Simulation summary

| formula | symmetry | system | method | remark | result | measured |
|---|---|---|---|---|---|---|
| SnSc$_{4}$S$_{7}$ | P-3m1 | - | vdW-DF2 | without LO-TO splitting | maximum zone-center phonon frequency (no LO-TO splitting) 333 cm^-1 | - |
| BaCaAs2 | P-6m2 | -2% uniaxial strain along [1-100] | mBJ | - | computed VBM–CBM gap 0.6 eV | - |
| InAlB$_{2}$P$_{4}$ | Pmm2 | - | HSE06 | - | computed smallest direct gap 1.111 eV | - |
| BeSO$_{4}$ | I-4 | at a pressure of 4.5 GPa | GW (G0W0@PBEsol) | - | computed VBM–CBM gap 10.6 eV | - |
| A15 Ta$_{3}$Si | Pm-3n | - | AM05 | - | ΔE$_{f}$ -0.3 eV per atom | Ta3Si (P42/n): formation enthalpy -154 kJ/mol (298 K) |
| AuPbAsO$_{4}$ | P-1 | - | BLYP | - | cell volume per atom 19 Å^3/atom | - |
| Ta$_{2}$WRu | F-43m | - | GGA-PBEsol | without LO-TO splitting | maximum zone-center phonon frequency (no LO-TO splitting) 197 cm^-1 | - |
| Mg2Al3InSe8 | R-3m | - | HSE06 | - | computed VBM–CBM gap 2.0 eV | - |
| AuHg$_{2}$AlS$_{4}$ | I-42m | - | SOGGA11-X | - | cell volume per atom 24 Å^3/atom | - |
| K$_{2}$NaSbO$_{4}$ | I-4 | - | MGGAC | doubtful | m$_{h}$* (harmonic average over directions) 8.949 m₀ | - |
| zinc-blende ZnS | F-43m | +2% uniaxial strain along [001] | HSE06 | - | computed smallest direct gap 3.324 eV | unstrained ZnS (sphalerite, F-43m): band gap 3.6 eV (at Γ) |
| HfPtS4 | P-3m1 | +1% biaxial strain in the (0001) plane | HSE06+D3 | - | unit cell dimension a 3.600 angstrom; unit-cell edge length c 11.19 angstrom; density ρ 6.638 g/cm³; nearest-neighbor distance averaged over all atoms 2.458 angstrom; minimum first-shell coordination distance d$_{min}$ of Pt 2.387 angstrom; longest center-to-vertex distance in the Pt coordination polyhedron 2.387 angstrom | - |